Computed values

| crystal | space group | theory | remark | alloy formation enthalpy from the P63/mmc parent compounds BaO and MgO [meV per atom] |
|---|---|---|---|---|
| Ba1 Mg1 O2 | Pmma, orthorhombic | PET-OMat-S (machine-learned potential) | doubtful: the cell and its end members may not have kept one structure | 503.7 |